Task: estimate the r2SCAN with HSE06 band edges result for Mg on In's site in Sr2InTaO6 (P21/c) (in the growth that favours it most).
Answer: defect formation energy of the 0 charge state for EF at the valence band edge 1.30 eV

Q: What does r2SCAN with HSE06 band edges give for a K interstitial defect in m-ZrO2 (growth conditions most conducive to defect formation) (remark: further charges may be stable)?
A: The defect formation energy of the +1 charge state for EF at the valence band edge is 1.13 eV and the defect formation energy of the 0 charge state for EF at the valence band edge is 5.63 eV.

Task: estimate the r2SCAN with HSE06 band edges result for a native Cd interstitial in HgCd2O3 (R-3m, no. 166) (host decomposition products as atomic reservoirs) (remark: further charges may be stable).
Answer: defect formation energy of the +2 charge state for EF at the valence band edge 1.00 eV and defect formation energy of the +1 charge state for EF at the valence band edge 2.24 eV

Task: estimate the r2SCAN with HSE06 band edges result for an Al-for-Hf substitution in Hf3O3N2 (Cm, no. 8) (under growth conditions most conducive to the defect, on the 2a site at (0.73, 0, 0.88)).
Answer: defect formation energy of the 0 charge state for EF at the valence band edge 3.17 eV and defect formation energy of the -1 charge state for EF at the valence band edge 4.08 eV

Q: What does r2SCAN with HSE06 band edges give for F on O's site in cubic BaSnO3 (Pm-3m) (in the growth that favours it most) (remark: further charges may be stable)?
A: The defect formation energy of the 0 charge state for EF at the valence band edge is 0.35 eV.

Task: estimate the r2SCAN with HSE06 band edges result for a Mg-for-In substitution in SrLaInO4 (Pca2_1, no. 29) (growth conditions most conducive to defect formation) (remark: further charges may be stable).
Answer: defect formation energy of the 0 charge state for EF at the valence band edge 1.19 eV

Q: What does r2SCAN with HSE06 band edges give for a W antisite on the Mg site in Mg3WO6 (R-3, no. 148) (growth conditions most conducive to defect formation) (remark: further charges may be stable)?
A: The defect formation energy of the +3 charge state for EF at the valence band edge is -8.79 eV, the defect formation energy of the +2 charge state for EF at the valence band edge is -5.58 eV, the defect formation energy of the +1 charge state for EF at the valence band edge is -1.86 eV, the defect formation energy of the 0 charge state for EF at the valence band edge is 2.18 eV, the defect formation energy of the -1 charge state for EF at the valence band edge is 6.74 eV and the defect formation energy of the -2 charge state for EF at the valence band edge is 11.64 eV.

Q: What does r2SCAN with HSE06 band edges give for a native Cd interstitial in CdSO4·H2O (P2_1/c, no. 14) (growth conditions most conducive to defect formation)?
A: The defect formation energy of the +1 charge state for EF at the valence band edge is 0.46 eV.

Q: What does r2SCAN with HSE06 band edges give for a K-for-Ba substitution in ordered Ba0.5Ca0.5O (Pnma, no. 62) (growth conditions most conducive to defect formation)?
A: The defect formation energy of the 0 charge state for EF at the valence band edge is 0.65 eV.

Task: estimate the r2SCAN with HSE06 band edges result for Ba on Ni's site in 2H-BaNiO3 (P63/mmc) (in the growth that favours it most) (remark: further charges may be stable).
Answer: defect formation energy of the +2 charge state for EF at the valence band edge 3.07 eV, defect formation energy of the +1 charge state for EF at the valence band edge 4.62 eV, defect formation energy of the 0 charge state for EF at the valence band edge 6.42 eV and defect formation energy of the -1 charge state for EF at the valence band edge 8.28 eV

Task: estimate the r2SCAN with HSE06 band edges result for a H interstitial defect in Na4AgF5 (Immm, no. 71) (growth conditions most conducive to defect formation).
Answer: defect formation energy of the +1 charge state for EF at the valence band edge 0.83 eV

Task: estimate the r2SCAN with HSE06 band edges result for a native O interstitial in BiScO4 (Cmmm, no. 65) (host decomposition products as atomic reservoirs).
Answer: defect formation energy of the +2 charge state for EF at the valence band edge 0.75 eV and defect formation energy of the +1 charge state for EF at the valence band edge 0.80 eV